| Formula | Space group | Case | observed | Method | Calculated band gap [eV] |
|---|---|---|---|---|---|
| ZnCdMg$_2$Te$_4$ | Cm | [001] axis strained uniaxially by -1% | - | evGW0@r2SCAN | 2.77 |
| Zr$_2$B$_3$ | Cmcm | [001] axis strained uniaxially by -1% | - | r2SCAN+SOC | 0.00 |
| HfSn$_3$S$_3$Se$_5$ | P3m1 | biaxially strained by -2% in the (0001) plane | - | HSE06 | 1.04 |
| RhIrW$_6$ | Pm$\bar{3}$ | - | - | r2SCAN | 0.00 |
| HgMg$_3$S$_3$Se | Amm2 | - | - | HSE12s | 2.61 |
| SnAl$_4$GeTe$_2$ | I$\bar{4}$ | - | - | LDA | 0.89 |
| AuPF$_6$ | F$\bar{4}$3m | - | - | r2SCAN | 1.78 |
| OsRbF$_6$ | R$\bar{3}$m | - | - | PBEsol0 | 4.23 |
| C$_6$H$_{10}$INO$_2$ | P$\bar{1}$ | at 2 GPa | - | LDA | 3.48 |
| ordered In$_{0.25}$Ga$_{0.75}$Ni | R$\bar{3}$m | [11$\bar{2}$0] axis strained uniaxially by +1.5% | - | r2SCAN | 0.00 |
| TeSe$_2$ | P2$_1$ | - | - | rev-vdW-DF2 | 0.27 |
| Rh$_2$MnMg | Fm$\bar{3}$m | lattice fixed to that of MgTaRh$_2$ | - | PBEsol+DMFT | 0.00 |
| BiK$_2$SbO$_4$ | C2 | - | - | HSE06 | 2.69 |
| germanium dioxide (GeO$_2$) | P2$_1$ | - | GeO2 (rutile, P42/mnm): band gap 4.68 eV | r2SCAN | 4.15 |
| Au$_3$YO$_6$ | P$\bar{1}$ | lattice fixed to that of ScAu$_3$O$_6$ | - | mBJ | 2.01 |
| InTeBr | C2/m | on the lattice of RhTeBr | - | rMS-RPBEl | 0.00 |
| NbCo | Pm$\bar{3}$m | lattice fixed to that of CoV | - | LDA | 0.00 |
| Rb$_2$Si$_2$Se$_5$ | C2/c | biaxially strained by -3.6% in the (001) plane | - | N12-SX | 3.53 |
| AlInO$_3$ | R3c | - | - | TASK | 4.01 |
| double perovskite AgCs$_2$AsCl$_6$ | - | lattice fixed to that of Cs$_2$AgSbCl$_6$ | - | M05-2X | 4.61 |
| ordered Zr$_{0.75}$Ti$_{0.25}$Se$_2$ | R$\bar{3}$m | at 1 GPa | - | HSEsol | 0.42 |
| PbCaSrBaSe$_4$ | P1 | - | - | HSE06 | 2.82 |
| U2W | I4/mmm | - | - | HSE06 | 0.00 |
| SrAsP2 | P-1 | - | - | HSE06 | 1.11 |